Calculated properties

## α-calcium fluoride, Hf on the Ca site (Hf<sub>Ca</sub>), 1 in 8
r2SCAN results
net spin magnetization integrated over the cell: 2 Bohr magnetons

## orthorhombic Hf<sub>3</sub>TaNi<sub>2</sub> (space group Fmm2), neutral Hf antisite on the Ni site (Hf<sub>Ni</sub>), 36-atom cell, from the pure elements
PBEsol results
formation energy: 2.56 eV

## orthorhombic Mg<sub>3</sub>YLu<sub>2</sub>Ir<sub>2</sub>Au (space group Amm2)
r2SCAN results
calculated density: 9.879 g/cc
mean nearest-neighbor separation: 2.801 Å
cell parameter a: 4.004 Å
unit cell dimension b: 12.64 Å
c-axis length: 7.259 Å
mean separation ⟨d⟩ between yttrium and its 11 closest neighbors: 3.145 Å

## triclinic TeI<sub>4</sub> (tellurium tetraiodide) (space group P-1)
BEEF-vdW results
theoretical maximum gap around the Fermi energy: 1.087 eV
theoretical energy of the lowest unoccupied state relative to the highest occupied state: 1.087 eV